| compound | space group | system | functional | remark | work function φ [eV] | experimental value |
|---|---|---|---|---|---|---|
| Nb₅Se₂ | I4/mmm | two-dimensional crystal, layer number N = 1 | r2SCAN | - | 4.1 | - |
| C₆Hf₅Ta | - | (010)-oriented film, approx. thickness: 15 Å, orientation: {110} (parent cubic basis), substitution: Si for outermost C | PBEsol | - | 4.8 | - |
| NbMn4P2 | P42/mnm | (001) surface, 9.0 Å film | PBEsol | - | 4.6 | - |
| IrZn₈ | - | (100)-oriented film, approx. thickness: 8 Å, orientation: {110} (parent cubic basis), substitution: Hg for outermost Zn | HSE06 | - | 4.2 | - |
| cubic BiRb₃ (1 1 0) surface | Fm-3m | 6.3 Å thick film | r2SCAN+SOC | doubtful | 2.1 | - |
| CoCu₃Ti₄ (1 0 0) surface | I4mm | 10.7 Å thick film | HSE06 | - | 4.2 | - |
| Sn₂V | - | (0001)-oriented film, ca. 7 Å thick, outermost tin exchanged for germanium | HSE06 | doubtful: the run may have ended in a false, metastable or unconverged electronic or spin state | 4.7 | - |
| Al₅Co₃Ni₂ | - | (101)-oriented film, ≈11-Å-thick layer, film plane {510} in the underlying cubic frame | PBEsol | - | 4.2 | - |
| Ag₃Cu₇ (1 1 0) surface | P4mm | 5.8 Å thick film | PBEsol | - | 4.7 | - |
| Co₂Ge₂La₂N (0 1 0) surface | C2/m | 3.9 Å thick film | HSE06 | - | 3.6 | - |
| PtAu4Ag4 | I4/mmm | (100) surface, 8.5 Å film | HSE06 | - | 4.3 | - |
| Mo₈V₃ (1 0 0) surface | C2/m | 9.4 Å thick film | LDA | - | 4.6 | - |
| Co₃Pd (1 0 0) surface | I4/mmm | 3.6 Å thick film | r2SCAN | - | 4.5 | - |
| In₃Pt₂ (0001) surface | P-3m1 | 5.5 Å thick film | LDA | - | 4.5 | - |
| Mo₄NbRu₂Ti (10-10) surface | R-3m | 5.1 Å thick film | HSE12s | - | 3.9 | - |
| BrIn₄S₅ | - | two-dimensional crystal, intermediate defect pair | TM | doubtful | 4.3 | - |
| kotulskite (PdTe) | - | (10-10)-oriented surface, 10.8 Å thick film | SOGGA | - | 4.7 | - |
| AgPdZr (1 1 0) surface | I4mm | 12.3 Å thick film | r2SCAN+SOC | - | 4.3 | - |
| BCaIr (1 0 0) surface | C2/m | 7.0 Å thick film | TASK | - | 3.4 | - |
| ZrTiSi | I4/mmm | (001) surface, 22.0 Å film | HSE12s | - | 3.3 | - |
| FeNi₆Pd₂ (0 0 1) surface | C2/m | 10.8 Å thick film | r2SCAN | - | 4.7 | - |
| CuNi₂Sb (1 1 0) surface | Fm-3m | 6.3 Å thick film | MS-B86bl | - | 4.5 | - |
| MoTa₃ (1 0 0) surface | P4/nmm | 9.7 Å thick film | HSE12s | - | 3.8 | - |
| AuScSi (11-20) surface | P-6m2 | 4.2 Å thick film | PBEsol | - | 4.5 | - |
| Ba₃Cl₂Sn (0 0 1) surface | Immm | 13.7 Å thick film | PBEsol | - | 1.7 | - |
| MgNiSc (0 0 1) surface | Cmcm | 5.7 Å thick film | mBEEF | - | 3.7 | - |
| hcp Ba (10-10) surface | - | 15.0 Å thick film | LDA | - | 2.6 | Ba (bcc, Im-3m): work function = 2.49 eV (polycrystal) |
| AlMn₂Si (1 1 0) surface | P4/mmm | 6.1 Å thick film | PBEsol | - | 4.8 | - |
| Pt3Si | C2/m | (110) surface, 4.5 Å film | HISS | - | 5.5 | - |
| Ge₂Mg₃ (1 0 0) surface | P4₃2₁2 | 10.6 Å thick film | LDA | - | 4.0 | - |
| AlB2-type CrB2 | P6/mmm | (10-11) surface, 3.9 Å film | BLYP+SOC | - | 4.8 | CrB2 (P6/mmm): work function = 3.2 eV (298 K) |
| V2ZnN | P63/mmc | (10-10) surface, 5.0 Å film | AM05 | - | 3.2 | - |